Calculated properties

HfTi2SnC (P4/mmm); DFT-r2SCAN; hafnium electric field gradient (V_zz): -50.4 ×10²¹ V/m²; η of the EFG at Hf: 0.02; magnitude of e²qQ/h at the Hf site: 4110 MHz; Hf NQR frequency ν_NQR (highest line): 881 MHz; titanium electric field gradient (V_zz): -11.8 ×10²¹ V/m²; η of the EFG at Ti: 0.32